SnS-type Janus monolayer SiGeSe2 having Si–Se atoms on the top face and Ge–Se atoms on the bottom face (uniform polarization reversal at fixed lattice) was studied in r2SCAN (remark: not checked against measurements; the gap closes away from the polar form, so it's sensitive to the k-mesh), where its switching barrier equals 771.68 meV per 4-atom cell. the SnS-type monolayer Si2SSe with Si and S in the upper half and Si and Se in the lower half (uniform polarization reversal at fixed lattice) was studied in r2SCAN (remark: not checked against measurements; the gap closes away from the polar form, so it's sensitive to the k-mesh), where its switching barrier equals 961.85 meV per 4-atom cell.